DFT results

| Crystal | Symmetry | Case | Theory | D(E) averaged from about 0.2 eV below to about 0.2 eV above EF [states/eV per atom] |
|---|---|---|---|---|
| ordered Sr0.5Ca0.5Ga(010) slab | Amm2, orthorhombic | t_film = 8.5 Å | HSE12 | 0.385 |